{"compound": "silicon carbide", "space_group": "P6₃mc", "system": "substitutional Cr on the Si site at the C core of the basal 90° Shockley partial dislocation, 4H polytype, Burgers vector 1/3⟨1-100⟩, line along ⟨11-20⟩, glide plane (0001), core structure: glide set, with the single-period reconstruction, one defect per 12.3 Å of line", "method": "HSE06 on r2SCAN geometries", "remark": "the same calculation in r2SCAN missed its lab check in Si", "E_b to the dislocation (q = 0, E_b > 0 attractive) [eV]": 1.00, "E_b to the dislocation (q = -1, E_b > 0 attractive) [eV]": 1.08}